Task: estimate the r²SCAN+rVV10 result for the (110) surface of cubic RbKMnF₆ [No. 216] (t_film = 5.9 Å).
Answer: magnetic moment 0.3 μ_B/atom

Task: estimate the DFT-HSE06 result for a neutral tin-site vacancy in trigonal Ca₃AuSn₃Ge₂ [No. 157] (cell size N_atoms = 27).
Answer: density of electronic states g(E) within roughly 0.4 eV on either side of the Fermi level 0.306 states/eV per atom

Q: What does r²SCAN-L give for tetragonal Cu₄Si [No. 87]?
A: The atomic volume is 12 Å³ per atom.

Q: What does DFT (LDA) give for palladium on the copper site in orthorhombic CuC₂N₃ [No. 63] (substituted fraction x = 1/6) (remark: doubtful)?
A: The net magnetic moment of the simulation cell (spin only) is 0.113 μ_B and the maximum local spin moment is 0.066 μ_B.

Task: estimate the MACE-MPA-0 (machine-learned potential) result for a neutral tungsten-site vacancy (site 2 of 3) in hexagonal WSe₂ [No. 187] (Se-rich case, periodic cell with 36 atoms) (remark: doubtful: it includes the strain energy of another functional's geometry).
Answer: E_form 1.3 eV

Task: estimate the DFT-r2SCAN result for neutral zirconium on the tin site in hexagonal Zr₅Sn₃S [No. 193] (cell size N_atoms = 36).
Answer: average nearest-neighbor outward relaxation at the defect site -0.012 angstrom and max. displacement of host atoms 0.136 angstrom

Q: What does r²SCAN+rVV10 give for the (001) surface of FeSi2 [P4/mmm] (15.3 Å film)?
A: The density of electronic states g(E) within roughly 0.2 eV on either side of the Fermi level is 0.395 states/eV per atom.

Task: estimate the DFT-r2SCAN result for orthorhombic GaAl₂As₃ [No. 36].
Answer: m_e* 0.29 m₀

Q: What does SevenNet-l3i5 (machine-learned potential) give for a neutral rhodium-site vacancy in cubic YbRh₂ [No. 227] (Yb-rich case, periodic cell with 24 atoms)?
A: The E_form is 0.8 eV.

Q: What does DFT-r2SCAN give for Ga6Al2N5As3 [P1]?
A: The a is 3.480 angstrom, the b-axis lattice constant is 6.703 angstrom and the unit cell dimension c is 10.71 angstrom.

Task: estimate the DFT-PBEsol result for orthorhombic Ga₄AlAs₅ [No. 44].
Answer: m_e* 0.04 m₀

Task: estimate the WC result for the (0001) surface of rhombohedral Ta₄Mo [No. 166] (t_film = 14.1 Å) (remark: doubtful: it includes the strain energy of another functional's geometry).
Answer: surface energy γ 3.4 J/m²